## Zr6IrCu5 (space group Cmmm), (010) surface, 6.8 Å film
GGA-PBEsol results
remark: doubtful: the cells may differ in a second way, such as a distortion that only some of them made, so their differences needn't come from the stated change
specific surface energy: 1.87 J m⁻²

## TiTa (space group Cmmm), (100) surface plane, 9.3 Å thick layer
r²SCAN results
specific surface energy: 2.22 J m⁻²

## RuPt8 (space group I4/mmm), (110) surface plane, 11.7 Å thick layer
vdW-DF-cx results
remark: doubtful: it includes the strain energy of another functional's geometry
specific surface energy: 2.38 J m⁻²

## inverse perovskite Sr3GeO (space group Pnma), (100) surface plane, 14.2 Å thick layer
PET-OMAD-S (machine-learned potential) results
specific surface energy: 0.50 J m⁻²

## KIBr2 (space group R-3m), (11-20) surface plane, 7.9 Å thick layer
HSE results
specific surface energy: 0.07 J m⁻²

## Ta8Sn (space group I4/mmm), (110) surface plane, 20.8 Å thick layer
r2SCAN+SOC results
specific surface energy: 3.02 J m⁻²

## Mg2Nb2O7 (space group C2/m), (010) surface plane, 8.7 Å thick layer
GGA-PBEsol results
specific surface energy: 0.69 J m⁻²

## SrPdP (space group P63/mmc), (11-20) surface plane, 10.2 Å thick layer
r²SCAN results
specific surface energy: 1.13 J m⁻²

## Ru3RhAl4 (space group P4/mmm), (110) surface plane, 10.5 Å thick layer
MACE-MPA-0 (machine-learned potential) results
specific surface energy: 2.26 J m⁻²

## ScHfRhZn (space group P4mm), (110) surface plane, 6.9 Å thick layer
HSE results
remark: doubtful: it includes the strain energy of another functional's geometry
specific surface energy: 1.58 J m⁻²

## Zr5Se4 (space group I4/m), (110) surface plane, 14.6 Å thick layer
BEEF-vdW results
remark: doubtful: it includes the strain energy of another functional's geometry
specific surface energy: 0.58 J m⁻²

## LaRhSi2 (space group Cmcm), (001) surface plane, 8.4 Å thick layer
HSE12s+SOC results
remark: doubtful: it includes the strain energy of another functional's geometry
specific surface energy: 1.35 J m⁻²